At the r²SCAN level, the (111) surface of SnGaCo6 (#123) shows a WF of 4.4 eV.
At the r²SCAN+rVV10 level, a Tl2PtCl6(100) (Fm-3m)/ZnWO4(010) (P2/c) junction shows a work of separation of 0.278 J/m2, a d_min (film–substrate) of 2.77 angstrom and an interface dipole Δ of -0.341 eV.
According to r²SCAN+rVV10, a VNi3(101) (I4/mmm)/MoSi2(101) (I4/mmm) junction, coincidence cell 3 has a work of separation of 4.62 J/m2, a d_min (film–substrate) of 2.14 angstrom and a work function of VNi3 minus that of MoSi2 of -0.491 eV.
In the lab, Mg on CdTe shows a Schottky barrier for electrons of 0.4 eV (low-resistivity n-type). At the r²SCAN with HSE06 band edges level, a Mg contact to CdTe(110) (remark: this method failed a lab check: a barrier's change between two contacts on one III–V crystal; this method failed a lab check: a barrier's change between two nitrides or other such compounds on Si or Ge) shows an electron Schottky barrier of -0.228 eV and a hole Schottky barrier of 1.47 eV.
At the r²SCAN with HSE06 band edges level, a Ni3Si contact to Ge(110) shows an electron Schottky barrier of 0.581 eV and a hole Schottky barrier of 0.0717 eV.
At the r²SCAN+rVV10 level, an Ag(111) (Fm-3m)/Ba5Sb4(201) (Cmce) junction, coincidence cell 2 shows a d_min (film–substrate) of 2.77 angstrom and an interface dipole Δ of 1.63 eV.
At the r²SCAN+rVV10 level, a Cu(001)/Ti2N(101) stack shows a work of separation of 2.84 J/m2, an interfacial work of adhesion (bounded above by 2γ of the metal) of 2.84 J/m2, a Young–Dupré contact angle of 66.0 degrees and a vertical distance across the interface of 2.07 angstrom.
At the r²SCAN+rVV10 level, a Pd(100) (Fm-3m)/Ca2PI(10-14) (R-3m) junction shows a d_min (film–substrate) of 2.30 angstrom and an interface dipole Δ of 2.24 eV.
According to r²SCAN+rVV10, a ZrSe3(001) (P2_1/m)/ZrO2(001) (P4_2/nmc) junction has a work of separation of 0.362 J/m2, a d_min (film–substrate) of 3.21 angstrom and an interface dipole Δ of -0.477 eV.
According to r²SCAN+rVV10 with HSE06 band edges, Au(111) (Fm-3m) deposited on Tl2O(0001) (R-3m) (remark: this method failed a lab check: a barrier's change between two metals on one substrate) has an electron Schottky barrier of -0.0982 eV and a hole Schottky barrier of 1.06 eV.
According to r²SCAN+rVV10 with HSE06 band edges, AlP(110) (F-43m) deposited on TiO2(112) (I4_1/amd), coincidence cell 2 has a VBO (AlP relative to TiO2) of 2.05 eV and a CBO (AlP relative to TiO2) of 0.721 eV.
According to r²SCAN+rVV10 with HSE06 band edges, an Au(001)/KBr(001) stack has an electron Schottky barrier of 2.93 eV.
At the r²SCAN+rVV10 level, a VIr3(100) (Pm-3m)/Cu3VS4(100) (P-43m) junction, coincidence cell 2 shows a d_min (film–substrate) of 2.30 angstrom and an interface dipole Δ of 0.168 eV.
At the r²SCAN+rVV10 with HSE06 band edges level, PtTeS/Mo0.75W0.25Se2 bilayer shows a CBO (PtTeS relative to Mo0.75W0.25Se2) of -1.36 eV.
At the HSE06 + spin-orbit coupling level, GaAs0.8125Sb0.1875/AlAs on GaAs0.8125Sb0.1875(001) shows a CBO (AlAs relative to GaAs0.8125Sb0.1875) of 0.183 eV, a VBO (GaAs0.8125Sb0.1875 relative to AlAs) of 0.766 eV, a calculated band gap E_g of GaAs0.8125Sb0.1875 of 0.935 eV and a calculated band gap E_g of AlAs of 1.88 eV.
According to r²SCAN+rVV10, a MnPt(101) (P4/mmm)/GeO2(100) (P4_2/mnm) junction (remark: this method failed a lab check: work of separation) has a work of separation of 1.50 J/m2.
According to derived from HSE06 and from an estimate of the branch point (r²SCAN+rVV10), Sr4Bi2O (I4mm) has a shifted charge neutrality level (CNL) above the VBM of 0.661 eV.
At the HSE06 with r²SCAN's spin-orbit shift level, GaS/Bi2Te3 bilayer shows a calculated band gap E_g of GaS of 3.30 eV.
According to r²SCAN+rVV10, F-43m GaAs(110) on I41/a BaMoO4(001), fit 2 has a work of separation of 0.443 J/m2, a d_min (film–substrate) of 2.11 angstrom and an interface dipole Δ of 1.21 eV.
At the r²SCAN+rVV10 level, a TiN(100) (Fm-3m)/HgCdTe2(001) (P-4m2) [zincblende (100)] junction (remark: this method failed a lab check: work of separation) shows a work of separation of 0.689 J/m2.
At the r²SCAN+rVV10 with HSE06 band edges level, R-3m RbNdSe2(0001) on I-42d CuBS2(103) (remark: 4f levels left out) shows a VBO (RbNdSe2 relative to CuBS2) of 2.10 eV and a CBO (RbNdSe2 relative to CuBS2) of 1.87 eV.
At the r²SCAN+rVV10 level, a Lu2Ti2O7(110) (Fd-3m)/HfO2(110) (Fm-3m) junction shows a work of separation of 2.12 J/m2, a d_min (film–substrate) of 1.88 angstrom and an interface dipole Δ of -0.250 eV.
According to r²SCAN+rVV10, a GaSe(0001) (P6_3/mmc)/ZnSiN2(100) (Pna2_1) junction has a work of separation of 0.387 J/m2, a d_min (film–substrate) of 3.17 angstrom and an interface dipole Δ of -0.259 eV.
At the r²SCAN level, the (015) surface of Mo3Ti (#71) shows a WF of 3.9 eV.
At the r²SCAN+rVV10 level, a MgB2(0001) (P6/mmm)/Na2O(110) (Fm-3m) junction, coincidence cell 4 shows a d_min (film–substrate) of 1.35 angstrom and an interface dipole Δ of 4.40 eV.
According to r²SCAN+rVV10, WS2 on HfS2 has an interface binding energy of 15.8 meV Å⁻², a d_interlayer of 3.38 angstrom and an interface dipole Δ of -0.0279 eV.
At the r²SCAN+rVV10 level, Bi(0001)/MoSe2 monolayer shows an unrelaxed work of separation W_sep of 0.291 J/m2, an out-of-plane spacing between the 2D layer and the electrode of 3.33 angstrom, a work function Φ of the contact of 4.04 eV and a vacuum level change (sheet-covered minus bare surface) of 0.0576 eV.
According to r²SCAN+rVV10, a TiAlN2(001) (P4/mmm) [rock salt (100)]/AlInAs2(001) (P-4m2) [zincblende (100)] junction (remark: this method failed a lab check: work of separation) has a work of separation of 1.48 J/m2.
According to r²SCAN+rVV10 with HSE06 band edges, Fm-3m Xe(110) on Ia-3 Gd2O3(110) (remark: 4f levels left out) has a VBO (Xe relative to Gd2O3) of -2.41 eV and a CBO (Xe relative to Gd2O3) of -0.830 eV.
At the r²SCAN+rVV10 level, a LiPb(01-12) (R-3m)/FeCo(110) (Pm-3m) junction shows a work of separation of 2.09 J/m2, a d_min (film–substrate) of 2.55 angstrom and a work function of LiPb minus that of FeCo of -1.23 eV.
At the r²SCAN+rVV10 level, a CaWO4(001) (I4_1/a)/Si(100) (Fd-3m) junction shows a work of separation of 0.995 J/m2, a d_min (film–substrate) of 1.77 angstrom and an interface dipole Δ of -1.64 eV.
According to dielectric-dependent PBE0, a film of a-Al0.6Ti0.4O1.7 on GaN (remark: a learned potential made the glass) has a calculated gate dielectric bandgap of 5.85 eV.